| Compound | Symmetry | System | Functional | Total magnetic moment in charge state 0 [Bohr magnetons] | Total magnetic moment in charge state -2 [Bohr magnetons] |
|---|---|---|---|---|---|
| HfZrO4 | Pc | interstitial O, an ordered alloy | HSE06 | 0 | 0 |